When a vacant O site near the interface of SiO₂ on the (110) surface of Si₀.₇₅Ge₀.₂₅ strained to Si (2.6 Å from interface 2 in a-SiO₂, coordinated by 2 Si) is calculated with HSE (remark: one site in one model; the carrier is trapped on other atoms nearby; its rebonding leaves an atom further out short of a bond; this method missed its lab check), the effective U for charge state +1 is -1.31 eV.
When an O vacancy near the interface of SiO2 on Si3N4 (model 2) (4.2 Å from interface 1 in a-SiO₂, coordinated by 2 Si) is calculated with r²SCAN (remark: one site in one model; the same calculation in HSE06 missed its lab check), the effective U for charge state +1 is -3.29 eV.
We ran r²SCAN on an H interstitial near the SiO₂/GaN(11̄00) interface (in GaN, 5.3 Å from interface 1, +1 charge state attached to 1 N, -1 charge state attached to 3 Ga) (remark: one site in one model; its depth differs with its charge; the same calculation in HSE06 missed its lab check) and found that its effective U for charge state 0 is -1.56 eV.
When a C vacancy near the interface of SiO2 on the polar faces of 4H-SiC (model 3) (0.7 Å into the 4H-SiC from interface 2, the C face, (000-1), of 4H-SiC against SiO2, at a site bonded to 4 Si) is calculated with HSE (remark: one site in one model; the defect moves or rebonds away from this site; includes a wider rearrangement of the stack; this method missed its lab check), the effective U for charge state 0 is 6.06 eV and the effective U for charge state -1 is -2.30 eV.
We ran HSE on missing O atom near the interface of amorphous ZrO₂ with amorphous SiO₂ (a-ZrO₂ side, 0.6 Å from interface 2, local coordination 1 Si + 2 Zr) (remark: one site in one model; a nearby site is lower; a lower state of another sort isn't counted; includes a wider rearrangement of the stack; not converged with the cell's size; this method missed its lab check) and found that its effective U for charge state 0 is 2.19 eV.
When interstitial O atom in the vicinity of the a-HfO₂/a-InGa₃Zn₂O₈ interface (at a depth of 3.1 Å in amorphous HfO₂ from interface 1, bonded to 1 Hf + 2 O for q = +2 and to 4 Hf for q = -2) is calculated with HISS (remark: one site in one model; includes a wider rearrangement of the stack; the defect moves or rebonds away from this site; not converged with the cell's size; its depth differs with its charge; the same calculation in HSE06 missed its lab check), the effective U for charge state 0 is 0.49 eV and the effective U for charge state -1 is -0.30 eV.
When a Ga vacancy near the interface of Al2SiO5 on GaN(0001) (4.1 Å into the GaN from interface 2, the N face, (000-1), of GaN against Al2SiO5, at a site bonded to 4 N) is calculated with HISS (remark: one site in one model; the same calculation in HSE06 missed its lab check), the effective U for charge state 0 is 0.57 eV and the effective U for charge state -1 is 0.41 eV.
When O₂ as a molecular interstitial in an amorphous oxide with cation composition In:Ga = 1:5 (at the edge of a void, where it stays an S = 1 O₂ molecule at net charge 0, neither O attached to a metal atom) is calculated with HSE06 (relaxed in HSE06) (remark: a learned potential made the glass; not checked against measurements, and a related check on crystals missed; one site in one model), the effective U parameter (correlation energy) is 0.52 eV.
We ran HSE on interstitial O atom in the vicinity of the a-HfO₂/a-InGaZn₄O₇ interface (z = 4.0 Å into a-InGaZn₄O₇ (z = 0 at interface 2), nearest bonded atoms 1 O at q = +2 and 4 Zn at q = -2) (remark: one site in one model; not converged with the cell's size; this method missed its lab check) and found that its effective U for charge state +1 is 0.15 eV and its effective U for charge state 0 is 0.88 eV.
We ran HISS on missing O atom near the interface of amorphous La₂O₃ with amorphous HfO₂ (a-La₂O₃ side, 0.5 Å from interface 1, local coordination 1 Hf + 3 La) (remark: one site in one model; the same calculation in HSE06 missed its lab check) and found that its effective U for charge state 0 is 0.69 eV and its effective U for charge state -1 is 0.28 eV.
We ran r²SCAN on O interstitial in amorphous In-Ga-Zn-O (In:Ga:Zn = 5:1:6) (at a site where it rests at charge 0 as a peroxide ion, with O bonded to Ga at 1.88 Å, In at 2.37 Å, and O bonded to Zn at 2.01 Å, Zn at 2.12 Å, In at 2.36 Å) (remark: a learned potential made the glass; not checked against measurements, and a related check on crystals missed; a single hole may be bound too weakly; one site in one model; includes a lasting rearrangement of the glass) and found that its effective U parameter (correlation energy) is 0.46 eV.
When interstitial H near the interfaces of HfO₂ over SiO₂ on Si(110) (interface 1 (upper (110) face of Si, against SiO₂), 0.6 Å deep in Si, 1 bonded Si neighbours when charged +1, 1 when charged -1) is calculated with HISS (remark: one site in one model; its depth differs with its charge; the same calculation in HSE06 missed its lab check), the effective U for charge state 0 is -0.76 eV.